HSE predicts that near-interfacial F_i defect in an a-Al2O3/a-InGaZn4O7 stack (7.0 Å into the amorphous InGaZn4O7 from interface 1, bonded to 1 In + 1 Zn at charge +1, bonded to 1 In + 1 Zn at charge -1) (remark: one site in one model; involves a charge at which the stack's own anions bond to each other; this method missed its lab check) has an effective U for charge state 0 of -0.77 eV.
r²SCAN gives interstitial O in amorphous In-Ga oxide (In:Ga = 1:1) (at a site where it rests at charge 0 as a peroxide ion, with O bonded to Ga at 1.89 Å, In at 2.21 Å, and O bonded to In at 2.15 Å, Ga at 2.27 Å, In at 2.37 Å) (remark: a learned potential made the glass; not checked against measurements, and a related check on crystals missed; a single hole may be bound too weakly; one site in one model) an effective correlation energy U_eff of 0.31 eV.
TASK gives near-interfacial O_i defect in an a-HfO2/a-Al2O3 stack (5.1 Å into the amorphous Al2O3 from interface 2, bonded to 2 O at charge +2, bonded to 3 Al at charge -2) (remark: one site in one model; the defect moves or rebonds away from this site; its depth differs with its charge; the same calculation in HSE06 missed its lab check) an effective U for charge state +1 of -0.66 eV and an effective U for charge state 0 of 1.42 eV.
HSE predicts that the SiO2/4H-SiC(1-100) interface with one nearby C atom replaced by Si (0.7 Å into the 4H-SiC from interface 1, at a site bonded to 4 Si) (remark: one site in one model; includes a wider rearrangement of the stack; this method missed its lab check) has an effective U for charge state +3 of 0.11 eV and an effective U for charge state +2 of 0.91 eV.
r²SCAN gives a Ge vacancy near the interface of SiO2 on Si0.5Ge0.5(001) strained to Si (9.0 Å into the Si0.5Ge0.5 from interface 2, at a site bonded to 2 Ge + 2 Si) (remark: one site in one model; a nearby site is lower; a lower state of another sort isn't counted; the same calculation in HSE06 missed its lab check) an effective U for charge state +1 of 0.31 eV.
TASK gives interstitial H near SiO2 on polar Al0.25Ga0.75N faces (2.6 Å into the Al0.25Ga0.75N from interface 2, the N face, (000-1), of Al0.25Ga0.75N against SiO2, bonded to 1 N at charge +1, bonded to 3 Al at charge -1) (remark: one site in one model; the H stays a proton, with its electrons on the stack's own atoms; its depth differs with its charge; the same calculation in HSE06 missed its lab check) an effective U for charge state 0 of -1.69 eV.
HSE predicts that near-interfacial Si_i defect in a SiO2/Si3N4 stack (2.3 Å into the amorphous Si3N4 from interface 1, bonded to 2 N at charge +2, bonded to 1 N + 3 Si at charge -2) (remark: one site in one model; includes a wider rearrangement of the stack; its rebonding leaves an atom further out short of a bond; this method missed its lab check) has an effective U for charge state 0 of 0.51 eV.
HISS predicts that self-trapped holes (a peroxide at charge +2) in amorphous Ga-Zn oxide (Ga:Zn = 1:5) (on atoms within a few Å of an O site at the top of the valence band, originally bonded to Zn at 1.90 Å, Zn at 1.98 Å, Zn at 1.98 Å, Zn at 2.01 Å) (remark: a learned potential made the glass; not checked against measurements, and a related check on crystals missed; a single hole may be bound too weakly; one site in one model; includes a lasting rearrangement of the glass) has an effective correlation energy U_eff of -1.02 eV.